AgCaCl3 (Cmcm, No. 63) (temperature: 300) was studied in PET-OMAD, anharmonic (SCPH) (on a structure that the potential relaxed and DFT didn't), where its static frequency of the softest supercell mode at 300 K from SCPH with an MLIP equals -28 cm⁻¹, its static frequency of the softest cell-doubling mode at 300 K (SCPH, machine-learned potential) equals -28 cm⁻¹ and its degree of anharmonicity σ at 300 K from SCPH with a machine-learning potential equals 0.51.
Within r2SCAN, GeB5O7F3 (Cc) is found to have a net magnetic moment μ of 0.0 μB/atom.
NaCu2NbS4 (P-42m, No. 111) was studied in HSE06, where its computed smallest direct band-gap energy E_g,dir equals 2.90 eV.
Within PBE, Ca2MgCd (Fm-3m) is found to have a crystallographic density D_x of 3.04 g/cc, a formation energy ΔE_cp relative to the most competing phases of 14 meV per atom, a cohesive energy of 1.73 eV per atom and a total density of states (TDOS) at E_F of 0.78 per eV per atom.
Ta2Te (P4/nmm) was studied in r2SCAN+rVV10, where its V/N equals 22 A^3/atom.
TiReSi4 (Cmmm, No. 65) was studied in r2SCAN, where its E_form equals -0.4 eV per atom.
RhPS4 (C2/m, No. 12) was studied in r2SCAN+D4, where its net magnetic moment μ equals 0.0 μB/atom.
YbIn2Sn (P4/mmm, No. 123) was studied in r2SCAN, where its room-temperature resistivity equals 13 micro-ohm cm.